initially bare Si0.5Ge0.5(100), with buckled dimers (p(2×2)), after adsorbing 8.2 F per nm², reaction F(g) → F(surface), 1.23 nm² cell / rev-vdW-DF2//r2SCAN+rVV10 (remark: r2SCAN+rVV10 missed its lab check on metals; a rebuilt layer, which a real surface needn't reach; one random arrangement of the alloy) / integral reaction energy at this coverage, averaged from zero coverage: -5.45 eV
ABC-type thermal ALD of TiSi₂ (A = Ti(CH₃)Cl₃, B = SiCl₄, C = H₂) on the Si-terminated C54-TiSi₂(111) surface, doses: 10 Pa for 2 s then 100 Pa for 10 s then 100 Pa for 10 s, with 5 s purges / a mean-field microkinetic model on rev-vdW-DF2 (worse than guessing on published processes) (remark: this model missed its lab check; the model has no sink for the precursor's carbon, so any that stays limits growth; saturation is unsure, as dense layers rebuild the surface; no growth of TiSi2, with solid C favoured; that may be false, as this functional puts deposition too far uphill) / net per-cycle Si growth at 100 °C: 0.00 atoms/nm² / net per-cycle Ti growth at 100 °C: 0.00 atoms/nm² / net per-cycle Si growth at 200 °C: 0.00 atoms/nm² / net per-cycle Ti growth at 200 °C: 0.00 atoms/nm²